First-principles data

formula	space group	theory	result
Pd3Bi2Sb2	C2/m, No. 12	DFT (r2SCAN)	Vzz at the Bi nucleus 25.6 ×10²¹ V/m²; (Vxx − Vyy)/Vzz at the Bi site 0.24; magnitude of the Bi quadrupole coupling constant 261 MHz; highest-frequency Bi NQR line 43.3 MHz; Vzz at the Sb nucleus 15.3 ×10²¹ V/m²; (Vxx − Vyy)/Vzz at the Sb site 0.93
CH8N3O3P	P21, No. 4	r2SCAN+rVV10	Vzz at the C nucleus 2.87 ×10²¹ V/m²; (Vxx − Vyy)/Vzz at the C site 0.07; Vzz at the P nucleus 4.24 ×10²¹ V/m²; (Vxx − Vyy)/Vzz at the P site 0.35
Ba2CuMn(P2O7)2	P1, No. 1	r2SCAN+U	Vzz at the Cu nucleus -17.4 ×10²¹ V/m²; (Vxx − Vyy)/Vzz at the Cu site 0.06; magnitude of the Cu quadrupole coupling constant 92.6 MHz; highest-frequency Cu NQR line 46.3 MHz; Vzz at the Mn nucleus 7.55 ×10²¹ V/m²; (Vxx − Vyy)/Vzz at the Mn site 0.14
Y4MnGe8	Pmm2, No. 25	DFT (r2SCAN)	Vzz at the Mn nucleus -1.33 ×10²¹ V/m²; (Vxx − Vyy)/Vzz at the Mn site 0.80; magnitude of the Mn quadrupole coupling constant 10.6 MHz; highest-frequency Mn NQR line 2.90 MHz
MnIn2CrO6	P1, No. 1	r2SCAN+U	Vzz at the Mn nucleus -4.56 ×10²¹ V/m²; (Vxx − Vyy)/Vzz at the Mn site 0.19; magnitude of the Mn quadrupole coupling constant 36.4 MHz; highest-frequency Mn NQR line 10.8 MHz; Vzz at the Cr nucleus -3.01 ×10²¹ V/m²; (Vxx − Vyy)/Vzz at the Cr site 0.06
MnFe2Ti3(PO4)6	P1	r2SCAN+U	Vzz at the Mn nucleus 3.02 ×10²¹ V/m²; (Vxx − Vyy)/Vzz at the Mn site 0.22; magnitude of the Mn quadrupole coupling constant 24.1 MHz; highest-frequency Mn NQR line 7.16 MHz
AgNiPdO4	Imma, No. 74	r2SCAN+U	Vzz at the Ag nucleus -1.80 ×10²¹ V/m²; (Vxx − Vyy)/Vzz at the Ag site 0.83; Vzz at the Ni nucleus -0.84 ×10²¹ V/m²; (Vxx − Vyy)/Vzz at the Ni site 0.35; magnitude of the Ni quadrupole coupling constant 3.28 MHz; highest-frequency Ni NQR line 1.67 MHz
HfMnAu6	C2/m, No. 12	DFT (r2SCAN)	Vzz at the Hf nucleus 6.33 ×10²¹ V/m²; (Vxx − Vyy)/Vzz at the Hf site 0.56; magnitude of the Hf quadrupole coupling constant 516 MHz; highest-frequency Hf NQR line 107 MHz; Vzz at the Mn nucleus 0.52 ×10²¹ V/m²; (Vxx − Vyy)/Vzz at the Mn site 0.11